First-principles data

According to rSCAN, Cd₃GeTe₄ [Pm3̄m] has a V/N of 27.9 Å3/atom.
At the MVS level, Mg3Cu2Zn2P4 [P-3m1] (-1.6% uniaxial strain along [11-20]) shows a near-Fermi-level density of states (DOS, window half-width ≈ 0.4 eV) of 0.040 states/eV per atom.